DD-PBE0 on HSE06 geometries run on alpha-quartz silica, B-H pair (B_Si–H_i), charge -1, spin 1/2, about C1 symmetry, nucleus: Si with 4 O at 1.58 to 1.63 Å, 2.37 Å from the atom with the most spin (remark: this charge is never the stable one) finished: net spin on the atom (in its Voronoi cell) = -0.001 electrons
HSE06+D3(BJ) run on Cl on S's site with added H near the interface of amorphous HfO2 on monolayer MoS2, 1.3 Å into the monolayer MoS2 from interface 1 (remark: one site in one model; not checked against measurements) finished: binding energy (positive if bound) relative to a free H atom (charge +1 before and after) = 3.24 eV, binding energy (positive if bound) relative to a free H atom (Fermi level at the VBM of monolayer MoS2) = 4.80 eV, binding energy (positive if bound) relative to a free H atom (Fermi level at mid-gap of monolayer MoS2) = 3.74 eV
DFT (PBEsol) run on MnP-type MoAs in Pnma, r2SCAN structure, axes b < a < c finished: mean Fermi velocity = 3.39 ×10⁵ m/s
HSE06-D3(BJ)//r2SCAN+rVV10 run on hydrogen-passivated Si0.5Ge0.5(100)-(2×1) surface with a single H on every dimer atom, reaction Ge-H* + Si2H6 → Ge-SiH2(SiH3)* + H2, 1.22 nm² supercell (remark: r2SCAN+rVV10 missed its lab check on barriers; one random arrangement of the alloy) finished: activation barrier (from the adsorbed state) = 1.94 eV, transition-state energy (relative to the separated reactants) = 1.39 eV
r2SCAN+rVV10 run on single Li atom on S-deficient freestanding monolayer 1T-TiS2, with a closest pair of S atoms removed from the top and bottom surfaces (remark: not checked against measurements; the empty opening is metastable; assumes that the spin changes freely) finished: barrier to pass through the sheet from where it lands = 1.61 eV
RPBE//rev-vdW-DF2 run on SiH3CH3* → CH3* + SiH3* on the Sc/Si-terminated ScSi(010) surface (lattice parameters c < a < b) finished: activation barrier from the adsorbed reactant = 0.61 eV, energy of the transition state relative to the gas-phase reactant = 0.14 eV
r2SCAN meta-GGA run on a-InGaZnO (In:Ga:Zn = 5:1:6), O atom (bonded to 1 In, 1 Ga and 2 Zn; 2.84 Å from the defect) at interstitial H (charge -1; as H on metal; nearest metals Zn at 1.7 Å, Zn at 1.7 Å, Ga at 2.8 Å, Zn at 3.0 Å and In at 3.1 Å) (remark: not checked against measurements; a learned potential made the glass; usually not the lowest form at this charge; without the cell's charged background, about 0.2 eV higher per unit of positive charge; with the core hole its sign may differ) finished: initial-state O 1s binding-energy shift (relative to its element's mean in the defect-free film) = 0.18 eV, initial-state O 1s binding-energy shift (relative to the same atom without the defect) = 0.00 eV
RPBE//rev-vdW-DF2 run on the reaction CH3CH(CH3)NCH* + O* → CH3CH(CH3)NC* + OH* on Ni(111) (remark: not checked against measurements) finished: reaction energy (each species adsorbed separately) = -0.24 eV